With r²SCAN+rVV10, we obtain for a free-standing (011) film of 8 cation layers cut from polar orthorhombic (Pca21) Hf0.5Zr0.5O2 (polar axis c, Hf and Zr in alternate planes, with 1 × (O added as a peroxide) on each face per 37 Å² cell, faces named by its polarization as cut) (remark: not checked against measurements; the film left that phase as it relaxed, and what it became depends on the search) a (d_1,2 − d_bulk)/d_bulk for cation planes numbered from the +P face of -35.3 %, a (d_2,3 − d_bulk)/d_bulk for cation planes numbered from the +P face of 39.4 %, a (d_3,4 − d_bulk)/d_bulk for cation planes numbered from the +P face of -28.4 %, a (d_4,5 − d_bulk)/d_bulk for cation planes numbered from the +P face of 34.2 %, a (d_5,6 − d_bulk)/d_bulk for cation planes numbered from the +P face of -28.3 % and a (d_6,7 − d_bulk)/d_bulk for cation planes numbered from the +P face of 39.4 %.
With r²SCAN+rVV10, we obtain for Pr-doped antipolar orthorhombic Pbca ZrO2 with 18.8% Pr on the cation sites and 4.69% charge-compensating O vacancies on the O sites (zero stress, one Zr26Pr6O61 special quasirandom structure (SQS)) a mean atomic charge of Pr from Bader analysis of 2.22 e, a mean atomic charge of Zr from Bader analysis of 2.67 e and a mean atomic charge of O from Bader analysis of -1.36 e.
With r²SCAN-D4//ωB97X-D3(BJ), we obtain for the gas-phase oxygen transfer WCp2 + N2O → WOCp2 + N2 (remark: the same calculation in ωB97M-V missed its lab check on transition metals' reaction enthalpies; strong spin-orbit coupling is left out) an enthalpy change from reactants to products at 298 K of -389.2 kJ/mol.
Calculations on Co substituting for Si at the (112)[1-10] symmetric tilt grain boundary in C11b WSi2 (one solute atom per 0.82 nm²) with DFT (PBEsol) (remark: not checked against measurements) yield an effect of solute on work of separation, per solute atom, Rice-Wang (positive = cohesion-enhancing, negative = embrittling), ground-state solute site on either fracture surface of 0.69 eV.
With harmonic transition-state theory on rev-vdW-DF2, we obtain for CH2CHCH2O* + O* -> CH2CHCHO* + OH* on Ni (111) (remark: this method missed its lab check on barriers) a log10 k_fwd (s⁻¹ per site, unit coverages) at 200 °C of 2.0, a log10 k_fwd (s⁻¹ per site, unit coverages) at 300 °C of 3.9, a log10 k_fwd (s⁻¹ per site, unit coverages) at 400 °C of 5.3 and a log10 of the reverse rate constant in s⁻¹ at 300 °C, per site at unit coverages of 1.4.
Calculations on an O vacancy near the interface of orthorhombic Hf0.5Zr0.5O2(100) on amorphous Al2O3 (in orthorhombic Hf0.5Zr0.5O2, 4.6 Å from interface 2, at a mixed 1Hf/2Zr coordinated site) with hybrid DFT (HSE06) (remark: one site in one model; shallow levels aren't counted) yield a most stable charge state for E_F at the valence band maximum of orthorhombic Hf0.5Zr0.5O2 of 2 e and a stable charge state with the Fermi level at the CBM of orthorhombic Hf0.5Zr0.5O2 of -2 e.
With r²SCAN+rVV10, we obtain for H/Rh(100) with 13.9 H atoms nm⁻² adsorbed on the originally clean surface (1.15 nm² surface cell) (remark: its electronic state is in doubt; r2SCAN+rVV10's magnetism here may be an artefact; this method missed its lab check on level shifts) a work function (WF) of 5.82 eV and a ΔΦ relative to the unmodified surface of 0.61 eV.
With ωB97M-V/SMD//B3LYP-D4, we obtain for the second transition state in the aqueous cleavage of the Ge-Ge bond of GeH(OH)2-GeH3 (a cluster model of germanium) by OH⁻ with N(CH3)4⁺ (3 further explicit waters, etchant at 1 mol/L, its parts already together, associative path; at this point: Ge-Ge breaks) a Ge(central)–Ge(leaving) Wiberg index of 0.18, a net atomic charge of the germanium centre from intrinsic atomic orbitals of 1.43 e and an IAO charge on the leaving Ge of -0.38 e.